Calculated properties

Within PBEsol, tetragonal Cs2ZrBr5I (I4mm) (under biaxial strain of +1.6% in the (100) plane) is found to have a lowest optical phonon at the zone centre (negative if imaginary) of 16.34 cm⁻¹, a mean electronic relative permittivity of 3.689 and a long-wavelength refractive index (mean over directions) of 1.921.

Within r2SCAN, orthorhombic Rb2CuAuC4 (Pmmm) (under 1.5 GPa) is found to have a lowest optical phonon at the zone centre (negative if imaginary) of 26.66 cm⁻¹.

Within PET-MAD-S 1.6 (machine-learned potential), orthorhombic CaYIr2Ga (Imm2) (+1.5% shear deformation between [001] and [100]) is found to have a lowest optical phonon at the zone centre (negative if imaginary) of 84.72 cm⁻¹.

Within rigid-ion Morse (force field), Mg2ZrTiO6 (C2/m) is found to have a lowest optical phonon at the zone centre (negative if imaginary) of -98.83 cm⁻¹.

Within MACE-MPA-0 (machine-learned potential), cubic NbPtCu4 (F-43m) (under biaxial strain of +1.6% in the (110) plane) is found to have a lowest optical phonon at the zone centre (negative if imaginary) of 77.96 cm⁻¹.

Within MACE-MPA-0 (machine-learned potential), tetragonal Y2NiGa (P4/mmm) is found to have a lowest optical phonon at the zone centre (negative if imaginary) of 83.69 cm⁻¹.

orthorhombic carbon dioxide (CO2) (Pnma) (under 2 GPa) was studied in rVV10, where its lowest optical phonon at the zone centre (negative if imaginary) equals 57.27 cm⁻¹.

Within MACE-MPA-0 (machine-learned potential), tetragonal SrNiRuGe2 (I-4m2) (under biaxial strain of -1.5% in the (001) plane) is found to have a lowest optical phonon at the zone centre (negative if imaginary) of 109.0 cm⁻¹.

Within r2SCAN, hexagonal In2AlAs3 (P63mc) is found to have a lowest optical phonon at the zone centre (negative if imaginary) of 31.04 cm⁻¹, a mean lattice thermal conductivity at 300 K of 18.77 W/(m K), a lattice thermal conductivity across the c axis at 300 K of 21.30 W/(m K), a lattice thermal conductivity along the c axis at 300 K of 13.70 W/(m K) and a mean lattice thermal conductivity at 300 K with a single isotope of each element of 18.79 W/(m K).

Within r2SCAN, tetragonal Sr2Ir2AlSi (P4mm) is found to have a lowest optical phonon at the zone centre (negative if imaginary) of 104.6 cm⁻¹.

Within PET-MAD-S 1.6+D3(BJ) (machine-learned potential), orthorhombic GeAsSe (Pnna) (under biaxial strain of +3% in the (001) plane) is found to have a lowest optical phonon at the zone centre (negative if imaginary) of 25.65 cm⁻¹.

Within PBEsol, D019 Fe3Sn (P63/mmc) (+0.5% uniaxial strain along [1-100]) is found to have a lowest optical phonon at the zone centre (negative if imaginary) of 107.9 cm⁻¹.

Within r2SCAN, Ga5N2AsSb2 (Cm) is found to have a lowest optical phonon at the zone centre (negative if imaginary) of 54.56 cm⁻¹.

orthorhombic copper germanium selenide (under biaxial strain of -0.5% in the (010) plane) was studied in PET-OMat-S (machine-learned potential), where its lowest optical phonon at the zone centre (negative if imaginary) equals 51.40 cm⁻¹.

AuSnSb2 (Cmmm) was studied in LDA, where its lowest optical phonon at the zone centre (negative if imaginary) equals 64.76 cm⁻¹.

Within PBEsol, AgGa2SbTe2 (I-4m2) is found to have a lowest optical phonon at the zone centre (negative if imaginary) of 32.80 cm⁻¹.

hexagonal YPdAs (P63mc) was studied in PBEsol, where its lowest optical phonon at the zone centre (negative if imaginary) equals 85.35 cm⁻¹.

Within PET-OMat-S (machine-learned potential), D019 Fe3Ga (P63/mmc) (uniaxial strain ∥ [0001]: +1.6%, transverse dimensions constant) is found to have a lowest optical phonon at the zone centre (negative if imaginary) of 124.2 cm⁻¹.

tetragonal CsBe4P3 (P4/mmm) was studied in PBEsol, where its lowest optical phonon at the zone centre (negative if imaginary) equals 73.71 cm⁻¹.

Within r2SCAN+D4, Rb2K3AgO2Te (Pmm2) is found to have a lowest optical phonon at the zone centre (negative if imaginary) of 52.71 cm⁻¹, a mean electronic relative permittivity of 3.223 and a long-wavelength refractive index (mean over directions) of 1.795.

Within r2SCAN, trigonal Hf2C (P-3m1) is found to have a lowest optical phonon at the zone centre (negative if imaginary) of 128.6 cm⁻¹.

orthorhombic CsRbLi4BiSb (Pmm2) (under 8 GPa) was studied in HSE06, where its lowest optical phonon at the zone centre (negative if imaginary) equals 53.10 cm⁻¹.

Ga4NAs2Sb (I-42m) (at 0.5 GPa) was studied in HSE06, where its lowest optical phonon at the zone centre (negative if imaginary) equals 83.88 cm⁻¹.

orthorhombic BaLa2Zn2 (Cmmm) was studied in PET-OMat-S (machine-learned potential), where its lowest optical phonon at the zone centre (negative if imaginary) equals 25.99 cm⁻¹.